Within r²SCAN+rVV10, the reaction O-Ge(OMe)3* + Se(SiMe3)2 → O-Ge(OMe)2(Se(SiMe3))* + SiMe3(OMe) (ligand swap with a co-reactant; following O-H* + Ge(OMe)4 → O-Ge(OMe)3* + MeOH; the grafted Ge is bonded to one O of the surface) on OH-terminated α-cristobalite SiO$_2$(101) with 4.9 OH nm⁻² as single silanols (1.63 nm² surface cell) (remark: not checked against measurements) is found to have an adsorption energy E$_{ads}$ of the reactant (negative = exothermic) of -0.66 eV, a reaction energy from separated reactants to separated products of -0.97 eV, an E$_{rxn}$ at the preferred site among those considered (non-interacting reactants to non-interacting products) of -1.05 eV, an energy of reaction with all products still adsorbed, relative to the isolated reactants of -1.48 eV and a volatile by-product desorption energy of 0.51 eV.